DFT results

| crystal | case | theory | remark | core-level As 3d binding-energy shift (relative to the perfect crystal) [eV] |
|---|---|---|---|---|
| zinc-blende gallium arsenide | vacant As site complexed with a B dopant on a Ga site, charge +1, atom: As with 1 B at 2.05 Å and 3 Ga at 2.51 to 2.52 Å, 2.1 Å from the defect | HSE06 ΔSCF on r²SCAN geometries | such values missed their lab check; one k-point can split like atoms by about 0.3 eV | 0.56 |